First-principles data

[HSE06 on r2SCAN geometries] amorphous InGaZnO4, O atom (bonded to 1 In, 1 Ga and 1 Zn; to 1 In, 1 Ga and 2 Zn without the defect; 2.31 Å from the defect) at interstitial H (charge -1; as a hydroxyl; nearest metals In at 2.5 Å, In at 2.5 Å, In at 2.6 Å, Zn at 2.9 Å and Ga at 3.1 Å) (remark: such values missed their lab check; a learned potential made the glass; metals trap two of the electrons, and in HSE06 such forms are almost never as stable as charge +1; includes a lasting rearrangement of the glass): ¹⁷O quadrupolar coupling constant C_Q = 4.86 MHz